CaLaPd$_4$Ga$_2$, (11-20) thin film, ~9 Å thick by vdW-DF-cx => density of states within about 0.2 eV of the Fermi level 0.558 states/eV per atom
Ag$_5$Se (P-62m, hexagonal), (10-10)-oriented surface, slab thickness = 17.5 Å by LDA => density of states within about 0.2 eV of the Fermi level 0.276 states/eV per atom